Calculated properties

compound; symmetry; method; remark; enthalpy of formation [eV/atom]
SnCO2Cl; C2/m; r2SCAN+rVV10; -; -1.27
MgSi2; R-3m; TM; -; -0.01
ordered Ga0.75Al0.25As0.5Sb0.5; Pmm2; PET-OMAD-S (machine-learned potential); -; -0.21
BeZnI3Br; P1; rev-vdW-DF2; doubtful: it includes the strain energy of another functional's geometry; -0.91
HfNbRuN3; P312; PET-OMat-S (machine-learned potential); -; -0.73
Sc2SrS4; I422; GGA-PBEsol; -; -1.79
ordered Ca3Mg0.5Cd1.5Al; I4mm; r2SCAN+SOC; -; -0.27
BiNi5Te2; I4/mmm; HSE; doubtful: it includes the strain energy of another functional's geometry; -0.11
SnIn; P4/mmm; LDA; -; 0.03
In8AuAg3; Pm-3m; LDA; -; -0.12
In3AgP2Te2; P-4m2; r²SCAN; -; -0.35
AgTiZr4; P4/mmm; PET-OMat-S (machine-learned potential); -; -0.01
AlPdSrBa; R3m; PET-OMat-S (machine-learned potential); -; -0.46
Sc2AuIn; P4/mmm; LDA; -; -0.70
Lu2AsTe; R-3m; GGA-PBEsol; -; -1.38
Zr3N4; Fd-3m; optB86b-vdW; -; -1.72
BaAgZnIn; R3m; PET-OMAD-S (machine-learned potential); -; -0.23
AlFeMn2; P4/mmm; WC; doubtful: it includes the strain energy of another functional's geometry; -0.09
AlIn2Sb3; I-4m2; GGA-PBEsol; -; -0.08
CuAu2In; P4/mmm; PET-OMAD-S (machine-learned potential); -; -0.08
Sn2Sb2Te5; P-3m1; rVV10; -; -0.20
HgCa2I4; R-3m; r2SCAN+rVV10; -; -1.76
Zn4Mg3S5Se2; R3m; SevenNet-0+D3(BJ) (machine-learned potential); -; -1.04
Ga2In3B2As7; R3m; PET-OMAD-S (machine-learned potential); -; 0.07
AuK2Cs3Sb2; R-3m; GGA-PBEsol; -; -0.49
GeSi2; I41/amd; PET-MAD-S 1.6 (machine-learned potential); -; 0.00
ordered Cs0.5Rb0.5H2N; Pm; MACE-MPA-0+D3(BJ) (machine-learned potential); -; -0.50
AlInCuZr; Pmmm; PET-MAD-S 1.6 (machine-learned potential); -; -0.34
PtV3N; Pm-3m; rVV10; -; -0.78
LaRuCuB2; I-4m2; HSE; -; -0.27
FrCsAgTlCl6; F-43m; GGA-PBEsol; -; -1.26
Sr3SeTe2; P-3m1; PBEsol+D3(BJ); doubtful: it includes the strain energy of another functional's geometry; -1.84